DFT results

Compound; Space group; Case; Method; Remark; Result
TiFe6Sn6; P6/mmm; neutral tin-site vacancy (V_Sn) (site 1 of 3), supercell of 39 atoms; PBEsol+DMFT; not the ground state; "largest long-lived d-shell local moment in the paramagnetic state 1.840 μ_B; largest instantaneous d-shell moment m_inst 2.345 μ_B"
SmRh2B2C; I4/mmm; -; PBEsol+U; -; "average DOS within approximately ±0.2 eV of the Fermi level 0.402 states/eV per atom; spin polarization near E_F 5.52 %; largest on-site spin moment 5.062 μ_B"
ordered Cd0.8Zn0.2Se; R3m; (11-20) surface plane, film thickness 6.3 Å; r²SCAN+D3(BJ); doubtful: it includes the strain energy of another functional's geometry; surface energy σ 0.49 J/m²
Si7C; Pm; phosphorus incorporated on the silicon sublattice (P_Si) (site 5 of 7), 1.79% P-doped; HSE; doubtful: the cell isn't fully relaxed; average DOS within approximately ±0.4 eV of the Fermi level 0.086 states/eV per atom